{"formula": "reactant complex of the gas-phase ligand exchange Sc(N(CH3)2)3 + Si2H6 → ScH(N(CH3)2)2 + CH3N(CH3)SiH2SiH3", "case": "spin singlet", "xc": "ωB97X-D3(BJ)", "Si–N separation for the bond created by the reaction [Å]": 3.22, "Mayer bond index of the Si-N bond that the reaction creates": 0.00}
{"formula": "third transition state for Si–N bond cleavage by aqueous HF2⁻ in the silicon nitride cluster model Si(NH2)2F-NHSiH3", "case": "6 further explicit waters, etchant at 1 mol/L, associative path; at this point: 2 H transfers", "xc": "B3LYP-D4/C-PCM", "Si-N bond distance (bond to the leaving group) [Å]": 1.815, "magnitude of the imaginary frequency ν‡ [cm-1]": 1037}
{"formula": "the second transition state in the aqueous cleavage of the Si-N bond of Si(NHSiH3)(NH2)2-NHSiH3 (a cluster model of silicon nitride) by HF with HCl", "case": "3 further explicit waters, etchant at 1 mol/L, its parts already together, associative path; at this point: Si-O forms", "xc": "B3LYP-D4/C-PCM", "Si-N bond distance (bond to the leaving group) [Å]": 1.752, "magnitude of the imaginary frequency ν‡ [cm-1]": 74, "d(Si–O) of the forming bond [Å]": 2.502, "angle between the forming bond and the leaving-group bond [°]": 89}
{"formula": "first transition state for Si-N bond cleavage in the silicon nitride cluster model SiF3-N(SiH3)2 by HF in water", "case": "1 further explicit water, etchant at 1 mol/L, associative path; at this point: Si-F forms and H transfer", "xc": "B3LYP-D4/C-PCM", "Si-N bond distance (bond to the leaving group) [Å]": 1.694, "magnitude of the imaginary frequency ν‡ [cm-1]": 198, "d(Si–F) of the forming bond [Å]": 2.185, "angle between the forming bond and the leaving-group bond [°]": 85}
{"formula": "second transition state in the aqueous cleavage of the Si-N bond of SiF3-N(SiH3)2 (a cluster model of silicon nitride) by water (helped by acetic acid)", "case": "3 further explicit waters, etchant at 1 mol/L, associative path; at this point: H transfer", "xc": "B3LYP-D4/C-PCM", "Si-N bond distance (bond to the leaving group) [Å]": 1.731, "magnitude of the imaginary frequency ν‡ [cm-1]": 220}
{"formula": "first transition state in the aqueous cleavage of the Si-N bond of Si(OSiH3)3-NHSiH3 (a cluster model of silicon oxynitride) by HF with H3PO4", "case": "3 further explicit waters, etchant at 1 mol/L, its parts already together, associative path; at this point: Si-F forms and 2 H transfers", "xc": "B3LYP-D4/C-PCM", "Si-N bond distance (bond to the leaving group) [Å]": 1.845, "magnitude of the imaginary frequency ν‡ [cm-1]": 200, "d(Si–F) of the forming bond [Å]": 2.379, "angle between the forming bond and the leaving-group bond [°]": 179}
{"formula": "the product complex of the gas-phase ligand exchange Nb((CH3)3CN)(N(CH3)2)3 + SiH2I2 → Nb((CH3)3CN)(N(CH3)2)2I + SiH2IN(CH3)2", "case": "singlet", "xc": "ωB97X-D3(BJ)", "Si–N separation for the bond created by the reaction [Å]": 1.82, "Mayer bond index of the Si-N bond that the reaction creates": 0.81}
{"formula": "transition state 2 of the aqueous Si(NH2)2(OH)-NHSiH3 + H3PO4 reaction (Si-N cleavage, silicon nitride cluster model)", "case": "6 further explicit waters, etchant at 1 mol/L, associative path; at this point: 2 H transfers", "xc": "B3LYP-D4/C-PCM", "Si-N bond distance (bond to the leaving group) [Å]": 1.749, "magnitude of the imaginary frequency ν‡ [cm-1]": 577}
{"formula": "the third transition state in the aqueous cleavage of the Si-N bond of Si(NHSiH3)2F-NHSiH3 (a cluster model of silicon nitride) by water (helped by acetic acid)", "case": "3 further explicit waters, etchant at 1 mol/L, associative path; at this point: H transfer", "xc": "B3LYP-D4/C-PCM", "Si-N bond distance (bond to the leaving group) [Å]": 1.871, "magnitude of the imaginary frequency ν‡ [cm-1]": 700}
{"formula": "third intermediate in the aqueous cleavage of the Si-N bond of Si(OSiH3)2(NH2)-NHSiH3 (a cluster model of silicon oxynitride) by water (helped by NH3)", "case": "3 further explicit waters, etchant at 1 mol/L, associative path; at this point: adduct", "xc": "B3LYP-D4/C-PCM", "Si-N bond distance (bond to the leaving group) [Å]": 1.739}
{"formula": "the second transition state in the aqueous cleavage of the Si-N bond of Si(OH)3-NHSiH3 (a cluster model of silicon nitride) by water", "case": "2 further explicit waters, in pure water, associative path; at this point: Si-N breaks", "xc": "B3LYP-D4/C-PCM", "Si-N bond distance (bond to the leaving group) [Å]": 2.385, "magnitude of the imaginary frequency ν‡ [cm-1]": 167}
{"formula": "the third transition state in the aqueous cleavage of the Si-N bond of Si(NHSiH3)(OH)2-NHSiH3 (a cluster model of silicon nitride) by F⁻ with NH4⁺", "case": "3 further explicit waters, etchant at 1 mol/L, its parts already together, associative path; at this point: Si-N breaks", "xc": "B3LYP-D4/C-PCM", "Si-N bond distance (bond to the leaving group) [Å]": 2.463, "magnitude of the imaginary frequency ν‡ [cm-1]": 155}
{"formula": "fourth intermediate in the aqueous cleavage of the Si-N bond of Si(SiH3)2(NH2)-NHSiH3 (a cluster model of silicon-rich nitride) by OH⁻", "case": "3 further explicit waters, etchant at 1 mol/L, associative path; at this point: adduct", "xc": "B3LYP-D4/C-PCM", "Si-N bond distance (bond to the leaving group) [Å]": 2.008}
{"formula": "fifth transition state in the aqueous cleavage of the Si-N bond of Si(SiH3)2(NH2)-NHSiH3 (a cluster model of silicon-rich nitride) by HF2⁻", "case": "3 further explicit waters, etchant at 1 mol/L, associative path; at this point: Si-N breaks", "xc": "B3LYP-D4/C-PCM", "Si-N bond distance (bond to the leaving group) [Å]": 2.421, "magnitude of the imaginary frequency ν‡ [cm-1]": 84}
{"formula": "first intermediate in the aqueous cleavage of the Si-N bond of Si(NH2)(OH)2-NH2 (a cluster model of silicon nitride) by OH⁻ with N(CH3)4⁺", "case": "3 further explicit waters, etchant at 1 mol/L, its parts already together, associative path; at this point: adduct", "xc": "B3LYP-D4/C-PCM", "Si-N bond distance (bond to the leaving group) [Å]": 1.770}
{"formula": "third intermediate in the aqueous cleavage of the Si-N bond of Si(OH)F2-NHSiH3 (a cluster model of silicon nitride) by HF2⁻ with NH4⁺", "case": "3 further explicit waters, etchant at 1 mol/L, its parts already together, associative path; at this point: adduct", "xc": "B3LYP-D4/C-PCM", "Si-N bond distance (bond to the leaving group) [Å]": 1.952}
{"formula": "the first transition state in the aqueous cleavage of the Si-N bond of Si(OH)3-NHSi(NH2)3 (a cluster model of silicon nitride) by water", "case": "3 further explicit waters, in pure water, associative path; at this point: Si-O forms and H transfer", "xc": "B3LYP-D4/C-PCM", "Si-N bond distance (bond to the leaving group) [Å]": 1.750, "magnitude of the imaginary frequency ν‡ [cm-1]": 972, "d(Si–O) of the forming bond [Å]": 1.917, "angle between the forming bond and the leaving-group bond [°]": 90}
{"formula": "TS3 structure on the aqueous-phase pathway for Si–N scission of SiF3-N(CH3)SiH3 (a molecular model of SiCN) by the HF2⁻ anion", "case": "3 further explicit waters, etchant at 1 mol/L, associative path; at this point: Si-O forms", "xc": "B3LYP-D4/C-PCM", "Si-N bond distance (bond to the leaving group) [Å]": 1.932, "magnitude of the imaginary frequency ν‡ [cm-1]": 84, "d(Si–O) of the forming bond [Å]": 3.105, "angle between the forming bond and the leaving-group bond [°]": 85}
{"formula": "the fifth intermediate in the aqueous cleavage of the Si-N bond of Si(NH2)3-N(SiH3)2 (a cluster model of silicon nitride) by HF with H3PO4", "case": "3 further explicit waters, etchant at 1 mol/L, its parts already together, associative path; at this point: adduct", "xc": "B3LYP-D4/C-PCM", "Si-N bond distance (bond to the leaving group) [Å]": 1.801}
{"formula": "second intermediate (Int2) in aqueous H3PO4/H3O⁺ cleavage of the Si-N bond in the Si(CH3)(NH2)2-NHSiH3 SiCN cluster model", "case": "3 further explicit waters, etchant at 1 mol/L, its parts already together, associative path; at this point: adduct", "xc": "B3LYP-D4/C-PCM", "Si-N bond distance (bond to the leaving group) [Å]": 1.983, "interatomic distance between Si and O in the new bond [Å]": 1.660, "entering group–reaction centre–leaving group bond angle [°]": 85}
{"formula": "fourth transition state in the aqueous cleavage of the Si-N bond of Si(NH2)F2-N(SiH3)2 (a cluster model of silicon nitride) by F⁻ with NH4⁺", "case": "3 further explicit waters, etchant at 1 mol/L, its parts already together, associative path; at this point: H transfer", "xc": "B3LYP-D4/C-PCM", "Si-N bond distance (bond to the leaving group) [Å]": 1.908, "magnitude of the imaginary frequency ν‡ [cm-1]": 1114}
{"formula": "second intermediate in the aqueous cleavage of the Si-N bond of Si(NHSiH3)2(NH2)-NH2 (a cluster model of silicon nitride) by two HF", "case": "3 further explicit waters, etchant at 1 mol/L, its parts already together, associative path; at this point: adduct", "xc": "B3LYP-D4/C-PCM", "Si-N bond distance (bond to the leaving group) [Å]": 1.954, "interatomic distance between Si and F in the new bond [Å]": 1.725, "entering group–reaction centre–leaving group bond angle [°]": 175}
{"formula": "third intermediate in the aqueous cleavage of the Si-N bond of SiF3-NHSi(OH)3 (a cluster model of silicon nitride) by acid hydrolysis with H3O⁺", "case": "3 further explicit waters, etchant at 1 mol/L, associative path; at this point: adduct", "xc": "B3LYP-D4/C-PCM", "Si-N bond distance (bond to the leaving group) [Å]": 1.959, "interatomic distance between Si and O in the new bond [Å]": 1.662, "entering group–reaction centre–leaving group bond angle [°]": 88}
{"formula": "the second transition state in the aqueous cleavage of the Si-N bond of Si(NH2)3-NH2 (a cluster model of silicon nitride) by H3PO4", "case": "1 further explicit water, etchant at 1 mol/L, associative path; at this point: Si-N breaks", "xc": "B3LYP-D4/C-PCM", "Si-N bond distance (bond to the leaving group) [Å]": 3.018, "magnitude of the imaginary frequency ν‡ [cm-1]": 82}
{"formula": "gas-phase reaction Hf(CH3O)(MeCp)2(CH3) + cyclo[NHSiH2NHSiH2] → Hf(NHSiH2NHSiH2(cyclo[C(CH3)CHCHCHCH]))(CH3O)(MeCp)(CH3)", "case": "second reactant: a molecular model of a silazane ring of two Si; surface modeled: silicon nitride", "xc": "ωB97X-D3(BJ)", "remark": "a structure keeps a stray imaginary mode", "length of the reacting Si–N bond in the second reactant [Å]": 1.73, "second-reactant Mayer bond order for the Si–N bond that undergoes reaction": 1.05, "Hirshfeld charge of the reacting Si atom in the second reactant [e]": 0.42}
{"formula": "the first transition state in the aqueous cleavage of the Si-N bond of Si(NH2)3-NH2 (a cluster model of silicon nitride) by HF2⁻", "case": "no further explicit waters, etchant at 1 mol/L, associative path; at this point: Si-F forms", "xc": "B3LYP-D4/C-PCM", "Si-N bond distance (bond to the leaving group) [Å]": 1.736, "magnitude of the imaginary frequency ν‡ [cm-1]": 176, "d(Si–F) of the forming bond [Å]": 2.419, "angle between the forming bond and the leaving-group bond [°]": 178}
{"formula": "third intermediate in the aqueous cleavage of the Si-N bond of Si(NH2)F2-NHSiH3 (a cluster model of silicon nitride) by two HF", "case": "3 further explicit waters, etchant at 1 mol/L, its parts already together, associative path; at this point: adduct", "xc": "B3LYP-D4/C-PCM", "Si-N bond distance (bond to the leaving group) [Å]": 1.917}